Simulation summary

crystal & symmetry & theory & remark & energy of mixing from ScSe and ScN in the Fm-3m structure [meV/atom] \\
\hline
Sc$_{4}$SeN$_{3}$ & Pm-3m & LDA & doubtful: it includes the strain energy of another functional's geometry & 433.0 \\